[r2SCAN] Σ3 (112)[1-10] symmetric tilt CSL boundary in CsCl-type IrAl with Ir substituted by Mn, replacing Ir at the most compressed boundary site, coverage of one solute atom per 0.88 nm² (remark: not checked against measurements): E_seg vs. substitutional solute in bulk IrAl (E_seg < 0: segregation favored) = 0.34 eV
[r2SCAN] Si substituting for Ir at the metastable form of the coincidence interface of IrAl(110) with O-terminated α-quartz SiO2(0001), substituting on the most open Ir site, one solute atom per 1.27 nm², matched at 10:6 surface cells, rotated by 0°, SiO2 strained by 1.4% and -0.6% (remark: not checked against measurements; an idealized interface, with no sites tried inside the SiO2; the partner has distorted; the clean interface may be only metastable; the host has moments that may be an artifact): E_seg vs. substitutional solute in bulk IrAl (E_seg < 0: segregation favored) = -6.20 eV